First-principles data

| Formula | Symmetry | Case | Functional | Result |
|---|---|---|---|---|
| hexagonal NbPt3 | P63/mmc | - | DFT (r2SCAN) | density of states within about 0.4 eV of the Fermi energy 0.566 states/eV per atom; maximum phonon frequency at Γ (simulation cell) 182.5 cm-1 |
| tetragonal GdIr2Ga2 | I4/mmm | uniaxial strain ε = -2% along [001] | hybrid DFT (HSE06) | mean atomic volume 17.8 Å3/atom |
| tetragonal Sb4GaNAs4 | I-4 | - | SG4 | density of states within about 0.2 eV of the Fermi energy 0.268 states/eV per atom |
| TiPt2Ni | P4/mmm | - | SCAN | density of states within about 0.2 eV of the Fermi energy 0.242 states/eV per atom; average electron speed at the Fermi level 3.266 10⁵ m/s |